Computed values

With HSE, we obtain for the (100) surface of GdCoSi3 (I4mm) (8.1 Å film) a calculated energy band gap of 0.00 eV.
With GGA-PBEsol, we obtain for a neutral Al vacancy (site 4 of 4) in TiAl7 (C2/m) (32-atom cell, Al-rich) a formation energy E_f of 1.68 eV.
Calculations on the (110) face of ScPtNiSn (F-43m, #216) (4.5 Å slab) with HSE (remark: doubtful: it includes the strain energy of another functional's geometry) yield a surface energy γ of 1.21 J m-2.
With DFT-LDA, we obtain for sulfur incorporated on the tellurium sublattice (STe) (site 2 of 2) in La4GeTe3 (Cmmm, #65) (1-in-12 replacement) a DOS within ~0.4 eV of EF of 0.412 states/eV per atom.